With ωB97M-V/C-PCM//B3LYP-D4, we obtain for the breaking of the Ge-Si bond in a cluster model of SiGe, GeH(GeH$_{3}$)$_{2}$-SiH$_{3}$, on reaction with OH⁻ in the aqueous phase (3 additional explicit water molecules, 1 M etchant, direct pathway without adduct formation) (remark: this method missed its lab check; the change with temperature is unreliable; ωB97M-V's barriers for Ge and SiGe are far above those from measured etch rates) a log10 of the Eyring rate per bond in s⁻¹ (80 °C, 1 mol/L of etchant) of -6.5.